DFT results

According to r²SCAN+rVV10, a V(Te)^{0} center in rhombohedral KBa4Sr3Bi3Te3 (#146) (Te-rich) has a formation enthalpy of 4.6 eV.
At the DFT (r2SCAN) level, a V(Ni)^{0} center in trigonal Co2NiGa3 (#164) (Ni-rich) shows a formation enthalpy of 0.8 eV.
According to DFT (r2SCAN), a V(O)^{0} center in monoclinic Sr3WO6 (#9) (O-rich) has a formation enthalpy of 5.6 eV.
At the DFT (r2SCAN) level, a V(O)^{0} center in tetragonal Ni2Th7O12 (#139) (O-rich) shows a formation enthalpy of 6.8 eV.
At the DFT (r2SCAN) level, a V(O)^{0} center in monoclinic FeGa7(BAs4O16)(AsO4)5 (#5) (O-rich) shows a formation enthalpy of 2.2 eV.
According to DFT (r2SCAN), a Vac(Mg)^{0} center in rhombohedral MgVO2 (#166) (Mg-rich) has a formation enthalpy of 1.7 eV.
At the DFT (r2SCAN) level, a V(In)^{0} center in orthorhombic CuInSnS4 (#74) (In-rich) shows a formation enthalpy of 4.5 eV.
According to hybrid DFT (HSE06), a neutral Te vacancy in Sr3ZnTe4 (P-421c) (Te-rich) has a formation enthalpy of 3.4 eV.
At the DFT (r2SCAN) level, a V(O)^{0} center in hexagonal Ba2HfTaO6 (#194) (O-rich) shows a formation enthalpy of 6.3 eV.
According to DFT (r2SCAN), a Vac(O)^{0} center in α-V2O5 (O-rich) has a formation enthalpy of 2.0 eV.
At the DFT (r2SCAN) level, a neutral O vacancy in Dy2MgHfO6 (P21/c) (O-rich) shows a formation enthalpy of 7.1 eV.
At the r²SCAN+rVV10 level, a V(Ag)^{0} center in orthorhombic Cs12LiAg5BiTa5Te20Se4 (#22) (Ag-rich) shows a formation enthalpy of 1.3 eV.
According to r²SCAN+rVV10, a V(Cu)^{0} center in monoclinic CuIn3Se5 (#6) (Cu-rich) has a formation enthalpy of 0.3 eV.
At the DFT (r2SCAN) level, a V(N)^{0} center in tetragonal Zr4In2N (#141) (N-rich) shows a formation enthalpy of 4.2 eV.
At the r²SCAN+U level, a neutral O vacancy in MnAs2O4 (C2) (O-rich) shows a formation enthalpy of 3.4 eV.
According to r²SCAN+rVV10, a neutral Er vacancy in Er2RhSi3 (C2221) (Er-rich) has a formation enthalpy of 4.5 eV.